## amorphous Si3N4 with 4.3 NH2 and 4.3 NH per nm², reaction [C6H4N3]* + Ru(EtCp)2 → EtCp* + [C6H4N3]Ru(EtCp) (Ru(EtCp)2 = bis(ethylcyclopentadienyl)ruthenium) at a full inhibitor layer of benzotriazole (bound by benzotriazole + NH2* → C6H4N3* + NH3; 3.4 per nm²), 1.16 nm² cell
rev-vdW-DF2//r2SCAN+rVV10 results
remark: not checked against measurements; from a constrained structure, not a true saddle; its edge-sharing tetrahedra may be unusually reactive; one patch of a glass that a learned potential made; the slab has a lower form
ΔE‡ relative to the separated reactants: 7.91 eV
activation energy from the adsorbed state: 8.54 eV

## a-SiO2 with a surface OH coverage of 4.1 per nm², reaction O-H* + TaCl5 → O-TaCl4* + HCl at a full inhibitor layer of (dimethylamino)trimethylsilane (bound by SiMe3(NMe2) + H* → SiC3H9* + C2H7N; 2.8 per nm²), 1.45 nm² surface unit cell
HSE06-D3(BJ)//r2SCAN+rVV10 results
remark: not checked against measurements; one patch of a glass that a learned potential made; the slab has a lower form
ΔE‡ relative to the separated reactants: 1.61 eV
activation energy from the adsorbed state: 2.30 eV
ΔETS = ETS(with inhibitor) − ETS(without inhibitor), best site on each surface: 2.06 eV
reaction energy to the adsorbed products, relative to the separated reactants: 0.29 eV
reaction energy including product desorption, relative to the separated reactants: 0.52 eV